Computed values

## Pb4Rh2Au2CN (space group I4/mmm)
MACE-MPA-0 (machine-learned potential) results
average volume per atom: 21 Å^3/atom

## monoclinic lutetium hafnate (space group C2/m)
GGA-PBEsol results
strong-absorption edge at α = 10 × 10⁴ cm⁻¹: 5.415 eV
reflectance at 589 nm: 11.61 %
refractive index at a wavelength of 589 nm: 2.034
imaginary part of the refractive index at 589 nm: 0.000
refractive index at a wavelength of 193 nm: 2.563
imaginary part of the refractive index at 193 nm: 0.866

## tetragonal hafnium germanide Hf3Ge2 (space group P4/mbm), shear strain of +6.75% between the [001] and [110] directions
HSE results
DOS within ~0.2 eV of E_F: 0.483 states/eV per atom
energy difference ΔE with respect to the unstrained lattice: 30.36 meV/atom
shearing stress (τ): 7.610 GPa

## monoclinic rubidium tin chloride Rb2SnCl4 (space group C2/m)
HSE results
remark: doubtful: it relaxed to a cell whose proportions differ from the given one's by over 8%
formation energy: -1.6 eV atom⁻¹

## tetragonal CaCu2Sn2 intermetallic (space group P4/nmm)
HSEsol+SOC results
computed bandgap: 0.0 eV

## SbNiF6 (space group R-3)
BLYP+SOC results
net magnetization: 0.1 μ_B/atom

## Ag2HgSbTe4 (space group I-42m)
MACE-MPA-0 (machine-learned potential) results
lowest optical phonon frequency at Γ (imaginary shown as negative): 27.21 cm⁻¹

## C19H14F6N2 (space group P-1), at 0.5 GPa
HSE06+D3 results
computed E_g (direct): 2.659 eV

## monoclinic ordered SnS0.4Se0.2Te0.4 (space group C2/m)
MACE-MPA-0 (machine-learned potential) results
formation energy: -0.4 eV atom⁻¹

## triclinic C9H5N (space group P-1)
DFT-LDA results
harmonic average of the effective mass of holes over crystal directions: 3.019 m_0

## rhombohedral CdInSbTe (space group R3m)
GGA-PBEsol results
average volume per atom: 34 Å^3/atom

## gahnite (zinc aluminate), uniaxial [110] strain of +0.5%
DD-r²SCANH results
computed E_g (direct): 7.474 eV

## orthorhombic ruthenium germanide RuGe2 (space group Cmce)
r²SCAN results
DOS within ~0.4 eV of E_F: 0.560 states/eV per atom

## rhombohedral YAlB2O6 (space group R-3)
mBEEF results
computed bandgap: 6.3 eV

## Li2BaSiO4 (space group I-42m)
G0W0+BSE results
reflectance at 589 nm: 8.065 %
refractive index at a wavelength of 589 nm: 1.793

## cubic TiRuPtZn intermetallic (space group F-43m)
r²SCAN results
remark: doubtful: it includes the strain energy of another functional's geometry
formation energy: -0.7 eV atom⁻¹

## hexagonal zirconium indium nitride Zr2InN (space group P63/mmc)
DFT-LDA results
DOS within ~0.2 eV of E_F: 0.412 states/eV per atom

## trigonal ZrP2O6H2 (space group P-3m1)
HSE06+D3 results
conduction-band effective mass: 1.02 m_0

## monoclinic Ga2Al2NP3 (space group Cm), under biaxial strain of +2% in the (100) plane
GGA-PBEsol results
harmonic average of the effective mass of holes over crystal directions: 0.255 m_0
energy difference ΔE with respect to the unstrained lattice: 9.564 meV/atom
average in-plane stress (tensile positive): 4.268 GPa

## orthorhombic PdCoNi4 intermetallic (space group Pmmm)
SevenNet-l3i5 (machine-learned potential) results
average volume per atom: 12 Å^3/atom

## orthorhombic H5NCl2 (space group Imm2), shear strain of +3.6% between the [010] and [001] directions
r²SCAN+rVV10 results
remark: doubtful
harmonic average of the effective mass of holes over crystal directions: 3.942 m_0

## orthorhombic FeCo3Pd intermetallic (space group Imm2)
EAM (force field) results
B_0: 166 GPa

## Mo4SeTe7 (space group P3m1), -2.4% biaxial strain in the (0001) plane
rev-vdW-DF2 results
remark: doubtful: two programs disagree under rev-vdW-DF2
harmonic average of the effective mass of holes over crystal directions: 1.042 m_0

## orthorhombic potassium metatantalate (space group Cmmm)
GGA-PBEsol results
B_0: 141 GPa
observed: KTaO3 (Pm-3m): bulk modulus = 230 GPa

## monoclinic titanium cadmium iodide Ti2CdI4 (space group C2/m)
PET-OMat-S (machine-learned potential) results
remark: doubtful: it relaxed to a cell whose proportions differ from the given one's by over 8%
average volume per atom: 38 Å^3/atom

## Rh7Li (space group Fm-3m)
HSE12s results
lowest optical phonon frequency at Γ (imaginary shown as negative): 130.1 cm⁻¹

## GeZrO3 (space group R3m)
r²SCAN0 results
computed E_g (direct): 5.682 eV

## trigonal sodium barium lanthanum bromide NaBaLaBr6 (space group P3), under biaxial strain of +1% in the (0001) plane
GGA-PBEsol results
average volume per atom: 30 Å^3/atom

## cubic Ag4PbBi intermetallic (space group F-43m)
HSE results
computed bandgap: 0.0 eV

## monoclinic PbHgSn2SeS3 (space group Cm)
MGGAC results
remark: doubtful: the gap is so narrow that the bands may be inverted
conduction-band effective mass: 0.21 m_0

## monoclinic cobalt digermanide (space group C2/m), under biaxial strain of +1% in the (001) plane
SevenNet-0 (machine-learned potential) results
average volume per atom: 15 Å^3/atom

## Pd2B (space group Pnnm), -1.6% uniaxial strain along [010]
SCAN+rVV10 results
DOS within ~0.2 eV of E_F: 0.263 states/eV per atom